Calculated properties

Formula	Space group	System	Functional	Result
trigonal Hg$_{3}$SeTe$_{2}$	P$\bar{3}$m1, trigonal	-	optB88-vdW	mean atomic volume 27.4 A^3/atom
trigonal Sc$_{5}$AlN$_{6}$	P31m, trigonal	keeping the Ga$_{5}$AlN$_{6}$ lattice	PBE	static dielectric constant 11.1